DFT results

Q: What does r2SCAN+D3(BJ)-ATM give for the (001) surface of LaVO4 (I41/a) (11.9 Å film)?
A: The electron affinity (EA) is 3.71 eV.

Q: What does r2SCAN-L give for Pb incorporated on the Sn sublattice (Pb_Sn) in SnIn6 (R-3) (1 in 5) (remark: doubtful: it includes the strain energy of another functional's geometry)?
A: The ΔE_sub is -0.01 eV.